DFT results

The (112) face of tetragonal lithium yttrium tetrafluoride (LiYF4) [I4_1/a] was studied in DD-RSH-CAM, as a correction to r2SCAN (remark: about 0.5 eV more on a face of like energy), where its ionisation energy by DD-RSH-CAM equals 13.42 eV and its electron affinity by DD-RSH-CAM equals -0.78 eV.

Fe2Al13 [P-1] was studied in r2SCAN meta-GGA, where its shear modulus equals 57 GPa and its Young's modulus equals 144 GPa.

The (0001) face of rhombohedral Bi3Se4 [R-3m] was studied in r2SCAN+D4, where its surface energy equals 0.1 J/m2.

Within r2SCAN meta-GGA, monoclinic Mn5Ga2Si [C2/m] (elements: metals) is found to have an energy of the cheapest swap of two unlike atoms of -0.20 eV.

Within r2SCAN meta-GGA, trigonal titanium(IV) oxide (TiO2) [P3_221] is found to have an energy of formation of -3.2 eV/atom. Measurements on TiO2 (phase not stated) find a formation enthalpy of -944.7 kJ/mol (298 K).

Within r2SCAN meta-GGA, tetragonal ordered MgTe0.6Se0.4 [I-4m2] is found to have a density of 3.59 g/cm³, an energy above competing phases of 18 meV/atom and a cohesive energy of 3.25 eV/atom.

Within r2SCAN+U, Li4Ni3Sn5O16 [P1] is found to have a volume of 11 Å³/atom.

Within r2SCAN meta-GGA, the (021) surface of Sr3CaTi4O12 [Pm] is found to have a surface energy of 1.2 J/m2.

Within HSEsol, monoclinic Mg12Zn11SiSe24 [Pm] is found to have a calculated band gap with spin-orbit coupling of 1.32 eV, a density of 4.19 g/cm³ and an energy above competing phases of 73 meV/atom.

The (01-1) face of triclinic AgSn8W7O32 [P1] was studied in r2SCAN meta-GGA, where its surface energy equals 0.4 J/m2.

The (131) face of orthorhombic RuIr5 [Cmmm] was studied in r2SCAN meta-GGA, where its work function equals 5.5 eV.

AgZn2GaS4 [I-42m] was studied in HSE06 hybrid DFT, where its calculated least direct gap equals 2.77 eV.